| Crystal | Symmetry | Case | Functional | Remark | Formation energy E<sub>f</sub> [eV] |
|---|---|---|---|---|---|
| ScZn<sub>2</sub>Ge | P4/mmm | neutral scandium-on-germanium antisite defect (Sc<sub>Ge</sub>), 32-atom cell, μ<sub>i</sub> = μ<sub>i</sub>(pure element) | HSE06 | doubtful: it includes the strain energy of another functional's geometry | 2.0 |